Calculated properties

r²SCAN+U gives Ni5 O6 in No. 12 (at T = 300 K) a κL of 12 W/(m·K), an isotopically pure lattice thermal conductivity of 12 W/(m·K), a lattice thermal conductivity κL for 100 nm grains of 7.4 W/(m·K), a thermal diffusivity due to phonons of 3.6 mm²/s, a CV per unit volume of 3.35 MJ/(m³ K) and a heat-capacity-weighted phonon–phonon linewidth in per cent of frequency of 1.5.
r²SCAN+rVV10 predicts that Ba1 Br6 Th1 in No. 51 (at T = 300 K) has a κL of 0.94 W/(m·K), an isotopically pure lattice thermal conductivity of 0.94 W/(m·K), a lattice thermal conductivity κL for 100 nm grains of 0.75 W/(m·K), a thermal diffusivity due to phonons of 0.73 mm²/s, a CV per unit volume of 1.30 MJ/(m³ K) and a heat-capacity-weighted phonon–phonon linewidth in per cent of frequency of 4.2.
r²SCAN+rVV10 predicts that Ba6 S5 Te1 in No. 12 (at T = 600 K) has a lattice thermal conductivity κL in the a direction of 1.6 W/(m·K), a lattice thermal conductivity along the b axis of 1.5 W/(m·K) and a lattice thermal conductivity along the c axis of 1.7 W/(m·K).
r2SCAN gives Cu6 Mo1 Se8 Ti1 in No. 111 (at T = 600 K) a lattice thermal conductivity κL in the a direction of 2.4 W/(m·K), a lattice thermal conductivity along the b axis of 2.4 W/(m·K) and a lattice thermal conductivity along the c axis of 2.5 W/(m·K).